1. LiAl (space group Fd-3m), interstitial C next to a vacancy of Li, in a hole beside the vacant site: PBEsol (remark: not checked against measurements; may depend on the cell's size) formation energy relative to that of another arrangement of the same pair -0.21 eV